Sn4Hg2S3Te3 (Pm), P = 4 GPa / HSE06 / computed bandgap 0.8 eV